Density: calculated and measured

rock-salt SrO: expt.: 5.009 g/cm³ (rock salt, 298 K, X-ray density); 5.1 g/cm³ (cubic, 298 K); 4.99 g/cm³ (rock salt, 300 K, X-ray density) | calculated: HSE06 5.03 g/cm³; vdW-DF-cx 5.08 g/cm³; r2SCAN+D3(BJ) 5.042 g/cm³; PBE0 5.03 g/cm³; PBEsol 5.087 g/cm³; PBE 4.88 g/cm³; r²SCAN 5.01 g/cm³; LDA 5.253 g/cm³
phenakite-type Li2MoO4: expt.: 3.03 g/cm³ (single crystal) | calculated: r2SCAN+U 3.07 g/cm³; HSE06 3.04 g/cm³; r²SCAN 3.07 g/cm³
AmOCl (P4/nmm): expt.: 8.96 g/cm³ (tetragonal, 298 K); 8.95 g/cm³ (X-ray diffraction) | calculated: PBEsol 9.402 g/cm³; r²SCAN 8.93 g/cm³
Li4CdSn2S7 (Cc): expt.: 3.208 g/cm³ (monoclinic, X-ray density) | calculated: r²SCAN 3.15 g/cm³